We ran r2SCAN+rVV10//rev-vdW-DF2 on the reaction N2H4* → NH2NH* + H* on Mo(321) precovered with 1.2 PhEt per nm² (1.67 nm² cell, PhEt: ethylbenzene) (remark: the same calculation in rev-vdW-DF2 missed its lab check on clean surfaces' barriers) and found that its forward activation barrier from the adsorbed reactant is 0.53 eV and its activation barrier for the back reaction starting from separately adsorbed products is 1.92 eV.

When a P-on-Se substitution in ordered ZnSe0.25S0.75 (P-43m) (ordered phase of the alloy) is calculated with DFT-HSE06 (remark: not checked against measurements), the highest stable defect charge state is 1 e and the lower limit of the stable charge states is -1 e.

We ran optB88-vdW on rev-vdW-DF2 geometries on an ordered monolayer of the carboxylic acid C11H5F17O2 (R-COOH → RCOO* + ½ H2, R = 1H,1H,2H,2H-perfluorodecyl) on bare Ir(111) surface (2.24 × 10¹⁴ molecules/cm², 1 per cell) (remark: not checked against measurements; noisy by about 0.05 eV) and found that its work function Φ of the uncoated substrate is 5.77 eV.

When K diffusing by the vacancy mechanism in Ta2C (tantalum hemicarbide) (P-3m1) (occupying the Ta lattice site, associated with a missing Ta atom) is calculated with RPBE on r2SCAN geometries (remark: not checked against measurements; activation energies built on it missed their lab check), the migration barrier within the (001) plane is 4.89 eV, the upper bound on the migration barrier for three-dimensional diffusion is 7.37 eV and the highest saddle-point energy for solute jumps, relative to the most stable solute–vacancy pair is 2.83 eV.

When the aqueous cleavage of the Si-O bond of SiF-O at a corner of the cage Si4O6, whose other corners bear H (a cluster model of SiO2) by water (helped by H3PO4) (1 M etchant, 3 more waters treated explicitly, associative channel) is calculated with ωB97M-V/SMD//B3LYP-D4 (remark: this method missed its lab check; the change with temperature is unreliable), the effective activation Gibbs energy at 80 °C (maximum rise above the lowest preceding minimum, reactants included) is 52.6 kJ mol⁻¹, the log10 k (Eyring, per bond, k in s⁻¹, 80 °C, 1 M etchant) is 5.1, the effective activation Gibbs energy at 160 °C (maximum rise above the lowest preceding minimum, reactants included) is 70.3 kJ mol⁻¹ and the log10 k (Eyring, per bond, k in s⁻¹, 160 °C, 1 M etchant) is 4.5.

We ran DFT-r2SCAN on a Ga atom (bonded to 5 O; 2.63 Å from the defect) at an O vacancy (charge 0; the missing O was bonded to 2 Ga; nearest metals Ga at 1.6 Å, Ga at 1.7 Å, Ga at 2.6 Å, In at 3.3 Å and In at 3.5 Å) in amorphous In-Ga-O with In:Ga = 1:2 (remark: such values missed their lab check; a learned potential made the glass) and found that its nuclear quadrupole coupling constant C_Q of ⁷¹Ga is 17.1 MHz and its EFG tensor asymmetry is 0.36.

When Si_3≡Si• plus O near the Si(001) interface with nitrided SiO2 (1.4 Å deep in Si, measured from interface 1) is calculated with DFT-HSE06 (remark: one site in one model; the site was built around H, so may be tight; a lower structure may be missing; the passivant also bonds to other atoms; the defect moves or rebonds away from this site; not checked against measurements), the O binding energy at fixed charge state q = +1 (free-atom reference, positive = bound) is 6.11 eV, the O binding energy at fixed charge state q = 0 (free-atom reference, positive = bound) is 5.71 eV, the oxygen binding energy referenced to the free atom for a Fermi level at the silicon valence band edge (positive when bound) is 6.04 eV and the dissociation energy to release a free O atom with the Fermi level at midgap of Si (positive if bound) is 5.71 eV.

We ran LAK on r2SCAN geometries on an In atom (bonded to 4 O and 1 H; to 6 O without the defect; 2.22 Å from the defect) at an O vacancy holding two H (charge 0; as two H on metals; the missing O was bonded to 4 In; nearest metals In at 2.1 Å, In at 2.2 Å, In at 2.3 Å, In at 2.4 Å and Ga at 3.2 Å) in a-InGaZnO (In:Ga:Zn = 4:1:1) (remark: such values missed their lab check, which had only other elements; a learned potential made the glass) and found that its ¹¹⁵In C_Q is -238 MHz.

When the ligand transfer Cl* + Hdmae → dmae* + HCl (dmae = 2-dimethylaminoethoxide), which hands dmae to a top Cu atom (originally bonded to 3 Cl) on CuCl(110) (1.60 nm² cell) is calculated with r2SCAN+rVV10 (remark: not checked against measurements; the product has a lower form; the whole slab distorted, so it may not be the real surface), the net reaction energy including product desorption, relative to the separated reactants is 0.97 eV and the product desorption energy is 0.49 eV.

When a Ga atom (bonded to 4 O; 3.03 Å from the defect) at an O vacancy holding two H (charge 0; as two H on metals; the missing O was bonded to 2 In, 1 Ga and 1 Zn; nearest metals In at 2.0 Å, Ga at 2.3 Å, Zn at 2.6 Å, In at 2.6 Å and Zn at 3.5 Å) in a-InGaZnO4 (low density, 4.75 g/cc) is calculated with LAK on r2SCAN geometries (remark: such values missed their lab check; a learned potential made the glass; includes a lasting rearrangement of the glass), the nuclear quadrupole coupling constant C_Q of ⁷¹Ga is -19.4 MHz.

When dissolved Cr in ScAl (Pm-3m) (rich limits set by the pure elements or spontaneous vacancies, ignoring other compounds) is calculated with DFT-r2SCAN (remark: this method missed its lab check; this route is in doubt), the Sc-rich equilibrium activation enthalpy of diffusion via V_Sc, with its most stable site as the zero of energy is 3.98 eV, the Q (V_Al mechanism, equilibrium, Sc-rich, from the most stable site) is 3.29 eV, the Q (V_Sc mechanism, equilibrium, Al-rich, from the most stable site) is 1.83 eV and the Al-rich equilibrium activation enthalpy of diffusion via V_Al, with its most stable site as the zero of energy is 5.07 eV.

When the reaction Si-O + NH3 → Si-NH2 + H-O of one molecule with one Si-O bond in a-SiO2 after densification (min. found across such bonds) is calculated with rev-vdW-DF2 on r2SCAN+rVV10 geometries (remark: the same calculation in r2SCAN+rVV10 missed its lab check on reaction energies; the glass is a bond-switching model), the reaction energy relative to the gas-phase molecule and the pristine glass (negative = exothermic) is -0.12 eV.

We ran ωB97M-V/C-PCM//B3LYP-D4 on the aqueous cleavage of the Ge-Si bond of Ge(OH)3-SiH3 (a cluster model of SiGe) by HF with H3O⁺ (3 further explicit waters, etchant at 1 mol/L, its parts already together, associative path) (remark: this method missed its lab check; ωB97M-V's barriers for Ge and SiGe are far above those from measured etch rates) and found that its largest free energy barrier at 25 °C measured from the reactants or any preceding on- or off-pathway minimum is 211.8 kJ mol⁻¹ and its log₁₀(k_TST/s⁻¹) per bond (25 °C, [preassociated etchant] = 1 M) is -24.3.

We ran binary-encounter-Bethe (BEB) theory on G0W0 levels//ωB97X-D3(BJ) on gaseous SnCl4(OMe2) (name: tetrachloro(dimethyl ether)tin) (remark: this method missed its lab check) and found that its peak electron-impact TICS is 24.7 Å².

We ran r2SCAN+rVV10 on perovskite PbTiO3 with 6 Zr for Ti in 8 formula units (one quasi-random cell, stress-free, space group Cc, pseudocubic axes a ≤ b ≤ c) (remark: not checked against measurements) and found that its length of lattice vector a is 4.086 Å, its b lattice parameter is 4.086 Å, its c-axis lattice constant is 4.152 Å, its cell volume per formula unit is 69.30 Å³, its average inter-octahedral bond angle at the shared anions is 161.6 ° and its maximum deviation of the cell angles from 90° is 0.3 °.

When wurtzite GaN with Zn on 16.7% of the cation sites and Si on 16.7% of the cation sites ((0001) film at -2% biaxial strain, one quasi-random Ga32Zn8Si8N48 cell, lowest unconstrained path found for polarization reversal in 48 formula units) is calculated with HSE06 on r2SCAN+rVV10 geometries, the calculated E_g (at the transition state) is 2.76 eV.

We ran RPBE//rev-vdW-DF2 on the reaction ZrCpCl2* → ZrCl2* + (Cp)* on Al-terminated D023-ZrAl3(110) (remark: only an estimate, as no saddle converged) and found that its forward activation barrier from the adsorbed reactant is 1.57 eV.

When the reaction Ni(CH3NC(CH3)NCH2)(Me-amd)* → Ni(Me-amd)* + CH3NC(CH3)NCH2* on Ni(111) (Me-amd: N,N'-dimethylacetamidinate) is calculated with harmonic transition-state theory on r2SCAN+rVV10//rev-vdW-DF2 (remark: the same calculation in rev-vdW-DF2 missed its lab check on barriers; the barrier may be too low, as DFT didn't follow the whole path; DFT didn't follow the whole path), the log10(k_f/s⁻¹) at 200 °C is 7.0, the log10(k_f/s⁻¹) at 300 °C is 8.5, the log10(k_f/s⁻¹) at 400 °C is 9.5 and the log10 of the reverse rate coefficient in s⁻¹ per surface site at 300 °C, for unit coverages of the reacting species is 6.2.

We ran PBEsol on HSE06 geometries on a Se-on-O substitution in monoclinic zirconium dioxide (charge +3, spin 1/2, on the O site with 3 Zr at a mean 2.09 Å, about C1 symmetry, nucleus: O with 1 Se at 2.04 Å and 3 Zr at 2.15 to 2.35 Å, 2.04 Å from the atom with the most spin) (remark: this charge is never the stable one) and found that its ¹⁷O isotropic hyperfine coupling constant is -16.7 MHz, its A_dip(¹⁷O) (A∥ = A_iso + 2A_dip) is -15.6 MHz, its quadrupolar coupling constant χ of oxygen-17 is -4.66 MHz and its local spin population from Voronoi analysis is 0.100 electrons.

When a Be-on-C substitution in 4H-silicon carbide (4H polytype, charge +3, spin 1/2, on the quasi-cubic site of C, about C1 symmetry, nucleus: C with 1 Be at 1.83 Å and 4 Si at 1.89 to 1.95 Å, 4.94 Å from the atom with the most spin) is calculated with DFT-HSE06, the smallest-magnitude principal value of the ¹³C hyperfine tensor is 28.9 MHz, the A(¹³C) principal value (second largest in magnitude) is 29.2 MHz, the largest-magnitude principal component of the carbon-13 HFC tensor is 48.9 MHz and the core-polarization correction to the ¹³C Fermi-contact hyperfine coupling is -6.34 MHz.

When an As-on-Y substitution in Y3Al5O12 garnet is calculated with DFT-r2SCAN, the number of unpaired spins in charge state -2 is 0.0.

We ran LAK on r2SCAN geometries on an O atom (bonded to 1 Ga and 3 Zn at 1.82 to 2.19 Å) in amorphous Ga-Zn oxide (Ga:Zn = 1:2) (defect-free, quenched sample 4) (remark: such values missed their lab check; a learned potential made the glass) and found that its ¹⁷O C_Q is -2.32 MHz.

We ran r2SCAN-D4//rev-vdW-DF2 on gaseous Ga2(C6H12NO)2(Me)4 in the saturated vapor over solid Ga2(C6H12NO)2(Me)4 (C6H12NO has SMILES CC([O-])=NC(C)(C)C) (molecular crystal, space group P-1, hypothetical packing copied from the Al analogue) (remark: the same calculation in rev-vdW-DF2 missed its lab check on differences between like compounds; melting and decomposition are ignored; this method overstates metal-organics' vapor pressures, on average over tenfold; a free molecule has an imaginary mode) and found that its vapour-phase mole fraction at the temperature where the vapour pressure reaches 1 Torr is 0.00067.

When the band of the bend of OH bonded to two Al (the highest in wavenumber of 4 such; 4 modes per cell) at the reacting site after the step O-H* + MoF6 → O-MoF5* + HF on hydroxylated α-Al2O3(0001) (15.3 bridging OH/nm²) (computational cell 1.4 nm² in area) is calculated with DFT-PBEsol (remark: such values missed their lab check in r2SCAN+rVV10; the product may have lower forms), the intensity-weighted mean harmonic frequency is 943 cm^-1.